DFT results

With r2SCAN+rVV10, we obtain for polar orthorhombic (Pca21) ZrO2 with Ce on 12.5% of the cation sites ((111) film at 0% biaxial strain, one quasi-random Zr28Ce4O64 cell, single domain, axis 1 the long one and 3 along the polarization as counted from fluorite) (remark: not checked against measurements) a piezoelectric strain coefficient d<sub>33</sub>,f of a clamped thin film, normal to the film plane of -2.63 pm/V. Calculations on wurtzite GaN with 8.33% Yb on the cation sublattice (fully relaxed, single Ga<sub>44</sub>Yb<sub>4</sub>N<sub>48</sub> SQS) with r2SCAN (remark: the same calculation in r2SCAN+rVV10 missed its lab check) yield a high-frequency dielectric constant perpendicular to the c axis of 5.52 and an optical dielectric constant along the c-axis of 5.68. With ωB97M-V/SMD//B3LYP-D4, we obtain for the aqueous cleavage of the Si-N bond of Si(OH)3-NH2 (a cluster model of silicon nitride) by OH⁻ (3 further explicit waters, etchant at 1 mol/L, associative path) (remark: this method missed its lab check; ωB97M-V's Si-N barriers are far below those from measured etch rates) a Δ‡G at 25 °C (greatest increase from the reactants or any preceding local minimum) of 46.8 kJ/mol, a common logarithm of the transition-state theory (TST) rate per bond per second in 1 molar etchant at 25 °C of 4.6 and a log_10 of the per-bond second-order Eyring rate constant (M⁻¹ s⁻¹) at 25 °C in the dilute limit of 5.5. With r2SCAN+rVV10, we obtain for a Pbcn HfO<sub>2</sub> (100) slab in vacuum (6 cation layers) (+3% biaxially strained bare slab, indexed to a 4.9 × 5.7 × 5.2 Å cell) (remark: not checked against measurements) a σ<sub>11</sub> for bulk material strained to match the film (axis 1 along the 5.36 Å in-plane cell edge, tension positive) of 6.61 GPa, a tension-positive in-plane stress of the strain-matched bulk at right angles to the 5.36 Å cell edge of 4.85 GPa, an absolute off-diagonal in-plane stress σ<sub>xy</sub> of the equally strained bulk crystal (x ∥ 5.36 Å lattice vector) of 0.00 GPa, a surface stress component parallel to the 5.36 Å lattice vector (positive = tensile) of -4.61 N/m, a surface stress ⊥ 5.36 Å cell edge (+ tensile, − compressive) of -1.83 N/m and an absolute in-plane shear surface stress parallel to the 5.36 Å cell edge of 0.00 N/m. Calculations on the reaction toluidine → C7H8N* + H* (by N-H scission; toluidine = p-toluidine) on W(110) (clean surface) (1.13 nm² supercell) with rev-vdW-DF2//r2SCAN+rVV10 (remark: r2SCAN+rVV10 missed its lab check on barriers) yield an activation barrier relative to the adsorbed state of 0.87 eV and a saddle-point energy relative to the isolated reactants of -2.43 eV. With ωB97M-V/SMD//B3LYP-D4 with 12 explicit outer waters, we obtain for aqueous-phase [Cu(C<sub>2</sub>H<sub>4</sub>N<sub>4</sub>)(OH)] (linear, singlet, ligand bound by 1 ring N, protonated at ring N; ligand, in any protonation state: 3-amino-1,2,4-triazole) a total intrinsic atomic orbital (IAO) charge on the outer waters of -0.14 e. Calculations on the gas-phase ion-pair formation e⁻ + BBr3(CO) → BBr3⁻ + CO⁺ + e⁻ with ωB97M-V//ωB97X-D3(BJ) (remark: not checked against measurements) yield a thermodynamic threshold energy at 0 K of 13.42 eV. With RPBE + harmonic transition-state theory on rescaled rev-vdW-DF2 geometries and vibrations, we obtain for migration of the N atom deeper into tetragonal MoSi<sub>2</sub> at its Si-terminated (112) surface (1.2 N atoms per nm², from the lowest-energy adsorption site to the lowest-energy subsurface site at depth ≤ 2.15 Å) (remark: not checked against measurements) a log₁₀[k(200 °C)/s⁻¹] of -11.3, a log₁₀[k(300 °C)/s⁻¹] of -7.1 and a log₁₀[k(400 °C)/s⁻¹] of -4.0. With r2SCAN+rVV10, we obtain for the reaction Si-OH + H2O → Si-OH + H2O of one molecule with one Si-OH bond in amorphous SiO2 with one OH group to six Si (modelled as Si36O75H6) (at one 1.62 Å bond picked for a low product, with the attacked Si bonded to 4 O, and the leaving O to 1 H and 1 Si at an angle of 116° to the bond) (remark: barely checked against measurements; the glass is a bond-switching model; probably about 0.2 eV too low, to judge by coupled cluster on molecules; leaves out any barrier to the bond's final parting) an energy of the transition state with respect to the separated reactants (free molecule and glass) of 0.83 eV and a reaction barrier measured from the molecule's most stable state beside the bond of 0.92 eV. With rev-vdW-DF2//r2SCAN+rVV10, we obtain for the reaction La* + 3 F* + 3 HCOOH(g) → La vacancy + La(HCOO)3(g) + 3 HF(g) at a top La atom (originally bonded to 9 F) on LaF<sub>3</sub>(0001) (1.33 nm² surface cell) (remark: r2SCAN+rVV10 missed its lab check on which materials etch) an energy of the overall reaction per atom removed of 5.28 eV. With RPBE//rev-vdW-DF2, we obtain for CH<sub>3</sub>N(CH)CH<sub>2</sub>* dissociation into CH<sub>3</sub>NCH* and CH<sub>2</sub>* on Cu(111) (remark: not checked against measurements) a surface reaction energy ΔE, each adsorbate in its own cell of 0.63 eV. With HSE06 on r2SCAN geometries, we obtain for P63mc 4H-SiC with 2.78% B occupancy of the Si sublattice (1.3×10²¹ cm⁻³) (periodic supercell, dopant charge state q = 0, h site next to 4 C, undoped r2SCAN cell parameters, site point group 3m, SOC not included) (remark: not checked against measurements; another form is close in energy, and other methods may prefer it) a hole–dopant coupling strength (RMS matrix element × cell volume, Δk = 0.79 Å⁻¹, 0.27 eV from the VBM) of 62 eV Å³. Calculations on CHNH<sub>2</sub>/Ir(111) with rev-vdW-DF2 (remark: this method missed its lab check) yield a formation energy w.r.t. CH<sub>4</sub>(g) + NH<sub>3</sub>(g) + H<sub>2</sub>(g) of 0.21 eV. Calculations on an H atom (neighbours Ga at 1.67 Å (which has 5 O), Zn at 1.79 Å (3 O); nearest O at 2.52 and 2.63 Å) at an O vacancy holding one H (charge +1; as H on metal; the missing O was bonded to 1 In, 1 Ga and 2 Zn; nearest metals Ga at 1.9 Å, In at 2.2 Å, Zn at 2.3 Å, Zn at 2.5 Å and Zn at 3.6 Å) in melt-quenched amorphous InGaZnO<sub>4</sub> (quench rate 270 K/ps) with LAK on r2SCAN geometries (remark: such values missed their lab check, which had only other elements; a learned potential made the glass; includes a lasting rearrangement of the glass) yield a nuclear quadrupole coupling constant C_Q of ²H of 0.076 MHz and an asymmetry parameter η of the electric field gradient tensor of 0.08. With r2SCAN, we obtain for hexagonal wurtzite ZnO with 6.25% oxygen deficiency in the form of uncompensated vacancies (free of stress, Zn<sub>48</sub>O<sub>45</sub> per cell, coherent 180° polarization switching through the hexagonal layered form) (remark: not checked against measurements) a ΔE<sub>sw</sub> (switching barrier) of 132.9 meV per formula unit, an energy difference between the reversed and initial states at fixed dopant positions of 0.0 meV per formula unit and a P<sub>s</sub> = ΔP/2 along the c axis of 86.3 μC/cm2. Calculations on Mg on Si's site next to a vacancy of C in 4H-SiC [P63mc] (4H polytype, charge -1, spin 1/2, on the hexagonal site of C and the quasi-cubic site of Si, about Cs symmetry, nucleus: Si with 4 C at 1.88 to 1.89 Å, 6.26 Å from the atom with the most spin, mean of 2 alike) with HSE06 (remark: the isotropic part lacks core polarization) yield a ²⁹Si HFC A<sub>xx</sub> (principal value of smallest magnitude) of -14.5 MHz, a ²⁹Si principal hyperfine coupling constant (intermediate in magnitude) of -14.9 MHz and a silicon-29 hyperfine interaction along the principal axis of strongest coupling of -18.2 MHz.